DFT results

AlZnCu2Pt4(112) (P4/mmm, tetragonal) / RPBE / RPBE-calculated hydrogen adsorption energy ΔE_H*: -0.47 eV / ΔE_H* − ΔE_OH* from RPBE: -0.42 eV
RuSiAsP (Pmc2_1, orthorhombic) / r2SCAN / density: 5.95 g cm⁻³ / E_coh: 4.64 eV per atom / density of states at the Fermi level: 0.123 per eV per atom
V3BiSr4Rb4O16 (P-1, triclinic) / r2SCAN / ΔH_f: -2.6 eV per atom
TaTiGdO6 (P2_1/c, monoclinic) / r2SCAN / compression modulus: 164 GPa
MgSnI4 (P21/m) / r2SCAN / optical dielectric constant calculated with r2SCAN: 4.77
NiSnF6 (R-3) / r2SCAN / ΔH_f: -2.6 eV per atom
Rb8Mo3O16As (P-1, triclinic) / r2SCAN / ΔH_f: -2.1 eV per atom
LaIn3Te6 (P4/ncc) / r2SCAN+rVV10 / compression modulus: 25 GPa